DFT results

| compound | system | functional | length of the new Si-Si bond in the product [Å] |
|---|---|---|---|
| Si(110) surface with each topmost Si atom capped by one hydrogen atom | reaction Si-H* + SiMe3(NMe2) → Si-SiMe3* + HNMe2 (SiMe3(NMe2) = (dimethylamino)trimethylsilane), surface cell area 1.25 nm² | r2SCAN+rVV10 | 2.41 |